Calculated properties

melt-quenched amorphous InGaZnO4 (quench rate 270 K/ps), Ga atom (bonded to 4 O; 3.56 Å from the defect) at an O vacancy holding one H (charge -1; as H on metal; the missing O was bonded to 2 In, 1 Ga and 1 Zn; nearest metals In at 1.9 Å, Ga at 1.9 Å, Zn at 2.0 Å, In at 2.7 Å and Ga at 3.6 Å) by HSE06 on r2SCAN geometries (remark: such values missed their lab check; a learned potential made the glass; it may ionize in a larger cell; metals trap two of the electrons, and in HSE06 such forms are almost never as stable as charge +1) → ⁷¹Ga quadrupole coupling constant (C_Q) 9.9 MHz